{"compound": "FeO", "space_group": "Fm-3m, cubic", "system": "+1.6% biaxial strain in the (111) plane", "method": "r2SCAN", "calculated VBM–CBM gap [eV]": 0.0}
{"compound": "PbZnSSe", "space_group": "P3m1, trigonal", "system": "-0.75% uniaxial strain along [1-100]", "method": "PBE0@PBE", "remark": "doubtful: the step to a band edge, which was taken from another method's bands, may not hold here", "calculated VBM–CBM gap [eV]": 1.1}
{"compound": "Be2NiZnAl2", "space_group": "Pm, monoclinic", "method": "rSCAN", "calculated VBM–CBM gap [eV]": 0.0}
{"compound": "MgMnSe2", "space_group": "P-4m2", "method": "r2SCAN", "calculated VBM–CBM gap [eV]": 2.9}